Mo substituting for Cu at the (211) twin boundary in θ-CuAl2 (1.36 solute atoms per nm²) was studied in RPBE (remark: not checked against measurements; may include another fault beside the boundary), where its lowest segregation energy relative to the same kind of site in bulk CuAl2 (negative if bound) equals -0.63 eV.

cubic rocksalt (B1) AlN with magnesium and germanium substituting 12.5% and 12.5% of the cations, respectively (zero pressure, one Al36Mg6Ge6N48 SQS) was studied in r2SCAN+rVV10 (remark: not checked against measurements), where its a equals 4.081 angstrom.

the reaction HfCp(NH)Cl* → HfCpCl* + NH* on Hf/N-terminated HfN(100) was studied in r2SCAN+rVV10//rev-vdW-DF2 (remark: this method puts whole depositions too far uphill), where its reaction energy with each species adsorbed separately equals 1.48 eV.

diffusion of the Sc vacancy along the coincidence interface of Al3Sc(111) with N-terminated wurtzite AlN(000-1) (domain-matched at 4:13 surface unit cells, 13.9° twist, AlN carrying strains of 3.2% and 3.2%) was studied in GGA-PBEsol (remark: the same calculation in r2SCAN missed its lab check; an idealized interface), where its defect segregation energy, E_seg, from the Al3Sc bulk to the boundary (negative for attraction) equals -0.87 eV.